First-principles data

We ran DFT (r2SCAN) on an O atom (bonded to 3 In; 2.37 Å from the defect) at interstitial H (charge +1; as a hydroxyl; nearest metals In at 2.5 Å, In at 2.8 Å, In at 2.9 Å, In at 3.1 Å and In at 3.1 Å) in a-InGaZnO (In:Ga:Zn = 3:1:1) (remark: such values missed their lab check; a learned potential made the glass) and found that its quadrupole coupling C_Q of ¹⁷O is 6.08 MHz and its field-gradient asymmetry η is 0.22.